Calculated properties

When Zn7S6Se [Imm2] is calculated with LDA (remark: without LO-TO splitting), the highest optical phonon frequency at Γ is 371 cm⁻¹.
When rhombohedral Hf₂ZrTi₂N₅ [R3̄m] is calculated with PBE, the cell volume per atom is 11 A^3/atom.
We ran HSE06 on trigonal GeSbCl [P3m1] (on the lattice of SnSbCl) and found that its calculated E_g is 0.0 eV.
When tetragonal ScAlN₂ [P4/mmm] is calculated with PBE, the calculated E_g is 0.7 eV.
We ran RPBE on hexagonal NbCrSe₂ [P6̄m2] (+2% biaxial strain in the (10-10) plane, other dimensions held) (remark: not the ground state) and found that its net spin moment is 1.1 Bohr magnetons per atom.
When an ultrathin sheet of Ge₂SbAlS₅ (+1.6% biaxial strain in its plane) is calculated with HSE06, the calculated E_g is 1.0 eV.
We ran HSE06 on LaSc2LuO6 [R32] and found that its calculated E_g is 5.4 eV.
We ran LDA on thorium brannerite (ThTi₂O₆) and found that its average electron effective mass is 1.72 m_e.